Computed values

Calculations on Sc2RuIn in P4/mmm ((100) top surface, current in that plane and perpendicular to [010], single crystal with fully diffuse surfaces) with r2SCAN + a Boltzmann size-effect model (remark: not checked against measurements; its bulk resistivity comes from a calculation that missed its lab check) yield a 295 K resistivity of a square nanowire, 5 nm × 5 nm cross-section of 20.1 μΩ-cm, a 295 K resistivity of a square nanowire, 10 nm × 10 nm cross-section of 14.3 μΩ-cm and a 295 K resistivity of a square nanowire, 20 nm × 20 nm cross-section of 11.5 μΩ-cm.

Calculations on AlB2-type MgB2 in P6/mmm ((11-20) top surface, current in that plane and perpendicular to [0001], single crystal with fully diffuse surfaces) with r2SCAN + a Boltzmann size-effect model (remark: not checked against measurements; its bulk resistivity comes from a calculation that missed its lab check) yield a 295 K resistivity of a square nanowire, 5 nm × 5 nm cross-section of 22.8 μΩ-cm, a 295 K resistivity of a square nanowire, 10 nm × 10 nm cross-section of 15.2 μΩ-cm and a 295 K resistivity of a square nanowire, 20 nm × 20 nm cross-section of 11.0 μΩ-cm.

Calculations on Pt5AgSi in P4/mmm ((100) top surface, current along [010], single crystal with fully diffuse surfaces) with r2SCAN + a Boltzmann size-effect model (remark: not checked against measurements; its bulk resistivity comes from a calculation that missed its lab check) yield a 295 K resistivity of a square nanowire, 5 nm × 5 nm cross-section of 31.8 μΩ-cm, a 295 K resistivity of a square nanowire, 10 nm × 10 nm cross-section of 22.2 μΩ-cm and a 295 K resistivity of a square nanowire, 20 nm × 20 nm cross-section of 17.2 μΩ-cm.

Calculations on orthorhombic Ti3B4 in Immm, #71 ((001) top surface, current in that plane and perpendicular to [100], single crystal with fully diffuse surfaces) with r2SCAN + a Boltzmann size-effect model (remark: not checked against measurements; its bulk resistivity comes from a calculation that missed its lab check) yield a 295 K resistivity of a square nanowire, 5 nm × 5 nm cross-section of 60.5 μΩ-cm, a 295 K resistivity of a square nanowire, 10 nm × 10 nm cross-section of 38.6 μΩ-cm and a 295 K resistivity of a square nanowire, 20 nm × 20 nm cross-section of 27.3 μΩ-cm.

With PBEsol + a Boltzmann size-effect model, we obtain for orthorhombic MoPt2 in Immm, #71 ((001) top surface, current along [100], single crystal with fully diffuse surfaces) (remark: not checked against measurements; its bulk resistivity comes from a calculation that missed its lab check; the lattice has imaginary phonons at 295 K in one or more functionals) a 295 K resistivity of a square nanowire, 5 nm × 5 nm cross-section of 15.5 μΩ-cm, a 295 K resistivity of a square nanowire, 10 nm × 10 nm cross-section of 11.9 μΩ-cm and a 295 K resistivity of a square nanowire, 20 nm × 20 nm cross-section of 10.1 μΩ-cm.

With r2SCAN + a Boltzmann size-effect model, we obtain for Ta3B2 in P4/mbm ((110) top surface, current in that plane and perpendicular to [001], single crystal with fully diffuse surfaces) (remark: not checked against measurements; its bulk resistivity comes from a calculation that missed its lab check) a 295 K resistivity of a square nanowire, 5 nm × 5 nm cross-section of 50.7 μΩ-cm, a 295 K resistivity of a square nanowire, 10 nm × 10 nm cross-section of 30.9 μΩ-cm and a 295 K resistivity of a square nanowire, 20 nm × 20 nm cross-section of 20.7 μΩ-cm.

With r2SCAN + a Boltzmann size-effect model, we obtain for tetragonal Os2Al3 in I4/mmm, #139 ((110) top surface, current in that plane and perpendicular to [1-10], single crystal with fully diffuse surfaces) (remark: not checked against measurements; its bulk resistivity comes from a calculation that missed its lab check) a 295 K resistivity of a square nanowire, 5 nm × 5 nm cross-section of 142 μΩ-cm, a 295 K resistivity of a square nanowire, 10 nm × 10 nm cross-section of 88.6 μΩ-cm and a 295 K resistivity of a square nanowire, 20 nm × 20 nm cross-section of 63.2 μΩ-cm.

With r2SCAN + a Boltzmann size-effect model, we obtain for L12 NbRu3 in Pm-3m ((110) top surface, current in that plane and perpendicular to [001], single crystal with fully diffuse surfaces) (remark: not checked against measurements; its bulk resistivity comes from a calculation that missed its lab check) a 295 K resistivity of a square nanowire, 5 nm × 5 nm cross-section of 23.0 μΩ-cm, a 295 K resistivity of a square nanowire, 10 nm × 10 nm cross-section of 17.9 μΩ-cm and a 295 K resistivity of a square nanowire, 20 nm × 20 nm cross-section of 15.3 μΩ-cm.

Calculations on tetragonal CaCu2Ge2 in I4/mmm, #139 ((101) top surface, current in that plane and perpendicular to [010], single crystal with fully diffuse surfaces) with r2SCAN + a Boltzmann size-effect model (remark: not checked against measurements; its bulk resistivity comes from a calculation that missed its lab check) yield a 295 K resistivity of a square nanowire, 5 nm × 5 nm cross-section of 25.2 μΩ-cm, a 295 K resistivity of a square nanowire, 10 nm × 10 nm cross-section of 16.5 μΩ-cm and a 295 K resistivity of a square nanowire, 20 nm × 20 nm cross-section of 12.0 μΩ-cm.